Calculated properties

When Y3Fe8Ni (R-3m) is calculated with r²SCAN, the lattice parameter a is 5.134 Å and the c-axis length is 24.59 Å.

When Sc5PtAu4 (P4/mmm) is calculated with r²SCAN (remark: doubtful: the k-mesh, or the interpolation on it, may be too coarse), the lattice parameter a is 3.351 Å and the c-axis length is 16.96 Å.

When vanadium at the platinum position in rhombohedral CuF6Pt (R-3) (1 in 4) is calculated with r²SCAN, the lattice parameter a is 4.953 Å, the c-axis length is 13.72 Å, the ⟨dNN⟩ (dopant site, 6-fold coordination) is 1.797 Å and the ΔV/V (per-atom volumes) is 0.161 %.

We ran r²SCAN on H_O (next to 1 Cu) in orthorhombic CuO3Sr2 (Immm) (1 in 15) and found that its lattice parameter a is 3.496 Å, its lattice constant b is 3.960 Å, its c-axis length is 12.63 Å, its average distance from the dopant site to its nearest neighbor is 1.732 Å and its ΔV/V (per-atom volumes) is 0.734 %.

When As_Se in tetragonal AgAlSe4Zn2 (I-42m) (1 in 16) is calculated with r²SCAN, the lattice parameter a is 5.795 Å, the c-axis length is 11.27 Å, the ⟨dNN⟩ (dopant site, 4-fold coordination) is 2.450 Å and the ΔV/V (per-atom volumes) is -0.037 %.

We ran GGA-PBEsol on rhombohedral BiCr4Se8 (R-3m) and found that its lattice parameter a is 7.148 Å and its c-axis length is 20.48 Å.

We ran r2SCAN+D3(BJ) on triclinic Hf2S2SeTe (P1) and found that its lattice parameter a is 3.725 Å, its lattice constant b is 6.464 Å and its c-axis length is 13.17 Å.

When Cd substituting for Au (site 3 of 4) in Pd3Au8 (C2/m) (1 in 24) is calculated with r²SCAN, the lattice parameter a is 9.058 Å, the lattice constant b is 4.100 Å, the c-axis length is 10.28 Å, the ⟨dNN⟩ (dopant site, 12-fold coordination) is 2.874 Å and the ΔV/V (per-atom volumes) is 0.269 %.

When trigonal C4Mo2TaW (P3m1) is calculated with r²SCAN, the lattice parameter a is 2.940 Å, the c-axis length is 11.35 Å, the density is 11.81 g cm⁻³, the mean NN distance is 2.196 Å and the minimum interatomic distance is 2.176 Å.

We ran r²SCAN on Sb_Bi in cubic BaBi3 (Pm-3m) (1 in 24) and found that its lattice parameter a is 5.134 Å, its ⟨dNN⟩ (dopant site, 12-fold coordination) is 3.621 Å and its ΔV/V (per-atom volumes) is -0.378 %.

We ran r²SCAN on Ba_K in monoclinic InKP (C2/m) (1 in 12) and found that its lattice parameter a is 10.94 Å, its lattice constant b is 4.327 Å, its c-axis length is 7.618 Å, its ⟨dNN⟩ (dopant site, 4-fold coordination) is 3.247 Å and its ΔV/V (per-atom volumes) is 1.092 %.

We ran r²SCAN on orthorhombic AuCoIn (Imma) and found that its lattice parameter a is 5.480 Å, its lattice constant b is 6.814 Å, its c-axis length is 6.106 Å, its density is 10.80 g cm⁻³, its mean NN distance is 2.666 Å and its average distance from Co to its 10 nearest neighbors is 2.681 Å.

When Pd_Cu in tetragonal CuIr2Ti (P4/mmm) (1 in 8) is calculated with r²SCAN, the lattice parameter a is 3.910 Å, the c-axis length is 3.606 Å, the ⟨dNN⟩ (dopant site, 12-fold coordination) is 2.715 Å and the ΔV/V (per-atom volumes) is 0.676 %.

When As substituting for Si in orthorhombic ZnSiN2 (Pna21) (1 in 8) is calculated with r²SCAN, the lattice parameter a is 5.322 Å, the lattice constant b is 6.251 Å, the c-axis length is 5.050 Å, the ⟨dNN⟩ (dopant site, 4-fold coordination) is 1.925 Å and the ΔV/V (per-atom volumes) is 2.165 %.

We ran r²SCAN on trigonal PtSc3Si2Zn3 (P31m) and found that its lattice parameter a is 6.571 Å and its c-axis length is 4.045 Å.

We ran r²SCAN on In_Ge in hexagonal GeHfPd (P63mc) (1 in 12) and found that its lattice parameter a is 4.280 Å, its c-axis length is 6.670 Å, its ⟨dNN⟩ (dopant site, 10-fold coordination) is 2.877 Å and its ΔV/V (per-atom volumes) is 1.143 %.

When Y_Cr in C40 CrSi2 (11.1% Y) is calculated with r²SCAN, the lattice parameter a is 4.499 Å, the c-axis length is 6.367 Å, the ⟨dNN⟩ (dopant site, 10-fold coordination) is 2.662 Å and the ΔV/V (per-atom volumes) is 6.972 %.

When Ta_Zr (site 2 of 2) in monoclinic MoS8WZr2 (Pm) (1 in 8) is calculated with r2SCAN+D3(BJ), the lattice parameter a is 5.865 Å, the lattice constant b is 3.324 Å, the c-axis length is 12.28 Å, the ⟨dNN⟩ (dopant site, 6-fold coordination) is 2.465 Å and the ΔV/V (per-atom volumes) is -0.742 %.

When Zr_Ti in cubic Cu4MgTi (F-43m) (1 in 4) is calculated with r²SCAN, the lattice parameter a is 6.908 Å, the ⟨dNN⟩ (dopant site, 16-fold coordination) is 2.924 Å and the ΔV/V (per-atom volumes) is 1.468 %.

When Ag substituting for Be in wurtzite-derived BeSiN2 (1 in 8) is calculated with HSE, the lattice parameter a is 5.051 Å, the lattice constant b is 5.858 Å, the c-axis length is 4.707 Å, the ⟨dNN⟩ (dopant site, 4-fold coordination) is 2.115 Å and the ΔV/V (per-atom volumes) is 5.130 %.

When Ag substituting for Ru in MgLaRu2Ge2 (P4mm) (1 in 8) is calculated with r²SCAN, the lattice parameter a is 4.276 Å, the c-axis length is 6.585 Å, the ⟨dNN⟩ (dopant site, 4-fold coordination) is 2.640 Å and the ΔV/V (per-atom volumes) is 0.567 %.

When Co_Ta in anti-CdI2-type CTa2 (1 in 18) is calculated with r²SCAN, the lattice parameter a is 3.094 Å, the c-axis length is 4.919 Å, the ⟨dNN⟩ (dopant site, 3-fold coordination) is 2.093 Å and the ΔV/V (per-atom volumes) is -1.475 %.

When a thin film exposing the (110) face of RhRuTiZn (about 8 Å thick) is calculated with GGA-PBEsol, the lattice parameter a is 4.257 Å, the lattice constant b is 6.020 Å, the mean NN distance is 2.511 Å and the thickness between the outermost atoms is 6.762 Å.

When LaRhPdGa2 (P4/nmm) is calculated with r²SCAN, the lattice parameter a is 4.367 Å and the c-axis length is 10.05 Å.

We ran r²SCAN on cubic Rh7Y (Fm-3m) and found that its lattice parameter a is 7.799 Å.

We ran GGA-PBEsol on Ag substituting for Ni (site 4 of 5) in CoPd2Ni5 (R3m) (20% Ag) and found that its lattice parameter a is 2.616 Å, its c-axis length is 50.22 Å, its ⟨dNN⟩ (dopant site, 12-fold coordination) is 2.698 Å and its ΔV/V (per-atom volumes) is 6.592 %.

We ran r2SCAN+rVV10 on As_S in hexagonal MoSTe (P-6m2) (1 in 8) and found that its lattice parameter a is 3.356 Å, its c-axis length is 13.21 Å, its ⟨dNN⟩ (dopant site, 3-fold coordination) is 2.563 Å and its ΔV/V (per-atom volumes) is -0.323 %.

We ran HSE on Br_O in cubic GeMg2O4 (Fd-3m) (1 in 32) and found that its lattice parameter a is 8.343 Å, its average distance from the dopant site to its nearest neighbor is 2.474 Å and its ΔV/V (per-atom volumes) is 3.512 %.

When Na_K in monoclinic AgCl3K (C2/c) (1 in 6) is calculated with r²SCAN, the lattice parameter a is 15.54 Å, the lattice constant b is 4.289 Å, the c-axis length is 9.769 Å, the ⟨dNN⟩ (dopant site, 8-fold coordination) is 3.167 Å and the ΔV/V (per-atom volumes) is -0.855 %.

When Ga substituting for Pd in Pd3In7 (Im-3m) (1 in 12) is calculated with r²SCAN, the lattice parameter a is 9.529 Å, the ⟨dNN⟩ (dopant site, 9-fold coordination) is 2.900 Å and the ΔV/V (per-atom volumes) is 0.936 %.

We ran r²SCAN on Pb substituting for Al in Rh5Al (Cmmm) (1 in 6) and found that its lattice parameter a is 3.812 Å, its lattice constant b is 11.50 Å, its c-axis length is 3.815 Å, its ⟨dNN⟩ (dopant site, 12-fold coordination) is 2.773 Å and its ΔV/V (per-atom volumes) is 1.745 %.

We ran r²SCAN on F_O (2-fold site) in orthorhombic In2O5Ti (Cmcm) (1 in 30) and found that its lattice parameter a is 3.888 Å, its lattice constant b is 10.70 Å, its c-axis length is 10.37 Å, its ⟨dNN⟩ (dopant site, 2-fold coordination) is 2.153 Å and its ΔV/V (per-atom volumes) is 1.023 %.